Computed values

When the reaction Ir(acac)3* → Ir(CH3C(O)CHC(CH2)O)(acac)2* + H* on Si-terminated IrSi(011) (axes b < a < c) (acac: acetylacetonate) is calculated with harmonic transition-state theory on r2SCAN+rVV10//rev-vdW-DF2 (remark: the same calculation in rev-vdW-DF2 missed its lab check on barriers; the barrier may be too low, as DFT didn't follow the whole path), the log10 of the rate constant of the forward reaction in s⁻¹ at 200 °C is 2.1, the log10 of the rate constant of the forward reaction in s⁻¹ at 300 °C is 3.8, the log10 of the rate constant of the forward reaction in s⁻¹ at 400 °C is 5.0, the log₁₀(k_−1/s⁻¹), reverse step, per site with θ = 1 for each reacting adsorbate, T = 300 °C is -11.8 and the common logarithm of the reaction probability per molecule striking the surface from the gas at 300 °C is 0.0.

We ran harmonic transition-state theory on optB88-vdW//rev-vdW-DF2 on the fragmentation of adsorbed SiH3SiH into SiH3 and SiH adspecies on Si-terminated TaSi2(10-12) (remark: the same calculation in rev-vdW-DF2 missed its lab check on barriers) and found that its log10 of the rate constant of the forward reaction in s⁻¹ at 200 °C is 8.6, its log10 of the rate constant of the forward reaction in s⁻¹ at 300 °C is 9.4, its log10 of the rate constant of the forward reaction in s⁻¹ at 400 °C is 9.9 and its log₁₀(k_−1/s⁻¹), reverse step, per site with θ = 1 for each reacting adsorbate, T = 300 °C is 5.9.

When the reaction Cu(dmap)2* → Cu(CH3N(CH3)CH2CH(CH2)O)(dmap)* + H* on Al-terminated θ-CuAl2(001) precovered with 1.1 dmap per nm² (1.83 nm² cell, dmap: 1-dimethylamino-2-propoxide) is calculated with harmonic transition-state theory on r2SCAN+rVV10//rev-vdW-DF2 (remark: the same calculation in rev-vdW-DF2 missed its lab check on clean surfaces' barriers; the surface itself rearranges; may be too fast, as any rise to the separated fragments isn't counted), the log10 of the rate constant of the forward reaction in s⁻¹ at 200 °C is -5.0, the log10 of the rate constant of the forward reaction in s⁻¹ at 300 °C is -1.9, the log10 of the rate constant of the forward reaction in s⁻¹ at 400 °C is 0.3 and the log10 of the reactive uptake coefficient at 300 °C, excluding site blocking by the layer is 0.0.

When the surface reaction MoOCl_ads → MoCl_ads + O_ads on single-crystal Mo(321) is calculated with harmonic transition-state theory on RPBE//rev-vdW-DF2, the log10 of the rate constant of the forward reaction in s⁻¹ at 200 °C is 7.0, the log10 of the rate constant of the forward reaction in s⁻¹ at 300 °C is 8.1, the log10 of the rate constant of the forward reaction in s⁻¹ at 400 °C is 8.8 and the log₁₀(k_−1/s⁻¹), reverse step, per site with θ = 1 for each reacting adsorbate, T = 300 °C is 6.5.

We ran harmonic transition-state theory on optB88-vdW//rev-vdW-DF2 on conversion of surface-bound cyclo[CCH2CH2CH(O)CHCH2CH2CH] to cyclo[CCH(O)CH2CH2CCHCH2CH2] by O adatoms, with OH* as co-product, on Rh(211) (remark: the same calculation in rev-vdW-DF2 missed its lab check on barriers) and found that its log10 of the forward reaction rate per site in s⁻¹ at unit coverages and 200 °C is -3.1, its log10 of the forward reaction rate per site in s⁻¹ at unit coverages and 300 °C is -0.2, its log10 of the forward reaction rate per site in s⁻¹ at unit coverages and 400 °C is 1.8 and its log₁₀(k_−1/s⁻¹), reverse step, per site with θ = 1 for each reacting adsorbate, T = 300 °C is -3.0.

When the dissociation step cyclo[CH(SiI)CHCHCHCH]_ads → Cp_ads + SiI_ads on a δ-Ni2Si(100) slab terminated by Ni (bulk cell axes b < a < c) is calculated with harmonic transition-state theory on rev-vdW-DF2 (remark: this method missed its lab check on barriers), the log10 of the rate constant of the forward reaction in s⁻¹ at 200 °C is 7.6, the log10 of the rate constant of the forward reaction in s⁻¹ at 300 °C is 8.6 and the log10 of the rate constant of the forward reaction in s⁻¹ at 400 °C is 9.4.

We ran harmonic transition-state theory on optB88-vdW//rev-vdW-DF2 on the surface reaction SiHCl3_ads → SiCl3_ads + H_ads on single-crystal Ru(0001) (remark: the same calculation in rev-vdW-DF2 missed its lab check on barriers; it probably has a faster way to split; the saddle is mainly another motion than the bond's breaking) and found that its log10 of the rate constant of the forward reaction in s⁻¹ at 200 °C is 11.3, its log10 of the rate constant of the forward reaction in s⁻¹ at 300 °C is 11.5, its log10 of the rate constant of the forward reaction in s⁻¹ at 400 °C is 11.6, its log₁₀(k_−1/s⁻¹), reverse step, per site with θ = 1 for each reacting adsorbate, T = 300 °C is -5.5 and its common logarithm of the reaction probability per molecule striking the surface from the gas at 300 °C is -0.2.

We ran harmonic transition-state theory on RPBE//rev-vdW-DF2 on the reaction Ir(acac)3* → Ir(CH3C(O)CC(CH3)O)(acac)2* + H* on Ir(111) precovered with 3.7 NH per nm² (1.61 nm² cell, acac: acetylacetonate) (remark: the layer rearranges into a higher form than its reference, and a lower one may exist; the search may have missed a lower arrangement of the layer; may be too fast, as any rise to the separated fragments isn't counted; the reactant is unbound in this method, so this means little) and found that its log10 of the rate constant of the forward reaction in s⁻¹ at 200 °C is -20.9, its log10 of the rate constant of the forward reaction in s⁻¹ at 300 °C is -15.6 and its log10 of the rate constant of the forward reaction in s⁻¹ at 400 °C is -11.8.

When the reaction CH3C(CH)OH* → CH3C(CH)O* + H* on Ni/Si-terminated NiSi(111) is calculated with harmonic transition-state theory on rev-vdW-DF2 (remark: this method missed its lab check on barriers), the log10 of the rate constant of the forward reaction in s⁻¹ at 200 °C is 8.0, the log10 of the rate constant of the forward reaction in s⁻¹ at 300 °C is 8.8, the log10 of the rate constant of the forward reaction in s⁻¹ at 400 °C is 9.4 and the log₁₀(k_−1/s⁻¹), reverse step, per site with θ = 1 for each reacting adsorbate, T = 300 °C is -3.1.

When CH3NCH* → CH3NC* + H* on Al/Rh-terminated RhAl(110) is calculated with harmonic transition-state theory on r2SCAN+rVV10//rev-vdW-DF2 (remark: the same calculation in rev-vdW-DF2 missed its lab check on barriers; a much lower path may exist), the log10 of the rate constant of the forward reaction in s⁻¹ at 200 °C is 3.2, the log10 of the rate constant of the forward reaction in s⁻¹ at 300 °C is 5.1, the log10 of the rate constant of the forward reaction in s⁻¹ at 400 °C is 6.5 and the log₁₀(k_−1/s⁻¹), reverse step, per site with θ = 1 for each reacting adsorbate, T = 300 °C is 1.6.

We ran harmonic transition-state theory on r2SCAN+rVV10//rev-vdW-DF2 on SiHF* → SiF* + H* on Co/Si-terminated CoSi(100) (remark: the same calculation in rev-vdW-DF2 missed its lab check on barriers; the slab's lower magnetic state isn't used) and found that its log10 of the rate constant of the forward reaction in s⁻¹ at 200 °C is 10.4, its log10 of the rate constant of the forward reaction in s⁻¹ at 300 °C is 11.0, its log10 of the rate constant of the forward reaction in s⁻¹ at 400 °C is 11.3 and its log₁₀(k_−1/s⁻¹), reverse step, per site with θ = 1 for each reacting adsorbate, T = 300 °C is 13.1.

When the elementary step SiCl3CH3* + * → SiCl2CH3* + Cl* on tetragonal MoSi2(112) with Si termination is calculated with harmonic transition-state theory on r2SCAN+rVV10//rev-vdW-DF2 (remark: the same calculation in rev-vdW-DF2 missed its lab check on barriers), the log10 of the rate constant of the forward reaction in s⁻¹ at 200 °C is 2.4, the log10 of the rate constant of the forward reaction in s⁻¹ at 300 °C is 4.1, the log10 of the rate constant of the forward reaction in s⁻¹ at 400 °C is 5.3, the log₁₀(k_−1/s⁻¹), reverse step, per site with θ = 1 for each reacting adsorbate, T = 300 °C is -7.7 and the common logarithm of the reaction probability per molecule striking the surface from the gas at 300 °C is -8.3.